First-principles data

Task: estimate the r²SCAN result for Ta₅Cu in Cmmm.
Answer: density of states within about 0.2 eV of the Fermi level 0.641 states/eV per atom

Task: estimate the mBEEF result for Ti₃CN₂ in P3̄m1.
Answer: theoretical band gap 0.00 eV

Q: What does rVV10 give for SrLa2Al2 in Cmmm (remark: doubtful: it includes the strain energy of another functional's geometry)?
A: The formation energy is -0.23 eV per atom.

Task: estimate the PBEsol result for Zr₂CO in R3̄m (+0.5% uniaxial strain along [0001]).
Answer: resistivity from phonons at 300 K (in the basal plane) 11.81 μΩ cm, resistivity from phonons at 300 K (along c) 32.46 μΩ cm, electron-phonon coupling constant λ 0.450 and electrons' mean free path at 300 K 7.988 nm

Q: What does HSE06 give for TaW₂MoN₄ in Pmm2?
A: The theoretical band gap is 0.00 eV.

Task: estimate the rVV10 result for Ti₅S₂Se₆Te₂ in P3m1 (-1% biaxial strain in the (0001) plane).
Answer: lowest optical phonon at the zone centre (negative if imaginary) 15.37 cm⁻¹

Task: estimate the LDA result for 2H-barium nickelate.
Answer: theoretical smallest direct gap 1.042 eV

Q: What does MACE-MPA-0 (machine-learned potential) give for V6Mo in R-3 (+3% biaxial strain in the (0001) plane) (remark: without LO-TO splitting)?
A: The highest zone-center phonon frequency is 239 cm⁻¹.